Computed values

Ga2MgGeN4 [Pmn2_1, #31], temperature: 300, mass of: Mg, mass: 70.0 by Boltzmann equation in r2SCAN+rVV10, with Mg's mass set to 70 → share of κ_lat due to interband phonon tunnelling at 300 K (r2SCAN, Boltzmann equation, mass substitution on one element) 0.27 %, Γ_4ph/Γ_total of heat-carrying phonons at 300 K (r2SCAN, BTE, mass of one element changed) 2.9 %, κ-weighted median phonon MFP at 300 K with mass substitution on one element (Boltzmann transport, r2SCAN meta-GGA) 411.3 nm, a-axis lattice thermal conductivity κ_lat at 300 K with mass substitution on one element (r2SCAN, phonon BTE) 84.35 W/m-K, r2SCAN lattice thermal conductivity κ_lat in the b direction at 300 K from the Boltzmann transport equation with one element's mass altered 84.15 W/m-K, κL along c at 300 K (r2SCAN BTE, mass of one atomic species changed) 87.20 W/m-K
Cd4TeSe3 [Pmm2, #25] by r2SCAN+rVV10 → enthalpy of formation -0.7 eV/atom
CuCl2 [Pnnm, #58] by HSE06+D3 → HSE06-calculated position of the strongest infrared absorption line 295 cm-1, integrated molar absorption coefficient of the strongest IR line at the HSE06 level 189 km/mol per formula unit, summed intensity of all IR-active modes per unit volume with the HSE06 hybrid functional 5.01 km/mol per Å³, HSE06 IR intensity ratio I_max/ΣI 59 %, HSE06 maximum zone-center phonon frequency without the non-analytical term correction 329 cm-1
Ga3LiSb2S2 [P-4m2, #115] by r²SCAN → mean atomic volume 24 Å3/atom
Ti4Mn5O18 [C2/m, #12] by r2SCAN+U → enthalpy of formation -2.5 eV/atom
HgZnTe2 [Ibam] by Boltzmann equation in r2SCAN+rVV10 → proportion of κL due to wave-like phonon tunnelling at 300 K (Boltzmann equation, r2SCAN) 4.00 %, κL,max/κL,min at 300 K (r2SCAN, BTE) 2.77, 300 K lattice thermal conductivity (LTC) in the lowest-κ direction from r2SCAN Boltzmann transport calculations 0.59 W/m-K, mean relative spectral width of the phonon modes at 300 K from Boltzmann transport theory at the r²SCAN level 2.60 %, direction-averaged lattice thermal conductivity κL at 300 K from dispersion-corrected r2SCAN 1.27 W/m-K
YSb [Cmcm, #63], start: r²SCAN by G0W0 from r2SCAN → G0W0 quasiparticle lifetime of electrons 2 eV above the Fermi level 10.1 fs, G0W0 electron inelastic mean free path at 2 eV 4.2 nm, G0W0 hole lifetime at 2 eV 9.2 fs, G0W0 hole inelastic mean free path at 2 eV 3.8 nm, G0W0 electron inelastic mean free path at 5 eV 1.0 nm
PtB [P-3m1], (0001) surface by r²SCAN → γ_surf 2.3 J/m²
Sc3SeS3 [I4_132, #214] by r²SCAN → magnetic moment 0.0 Bohr magnetons per atom
CdZnSi2P4 [I-4] by r2SCANh → calculated band gap 2.2 eV
Nb2BaRa2O8 [C2/c, #15] by HSE → calculated minimum direct energy gap 5.92 eV, calculated band-gap energy (incl. SOC) 5.83 eV
Sn3GeS4 [R3] by r2SCANh → mean atomic volume 27 Å3/atom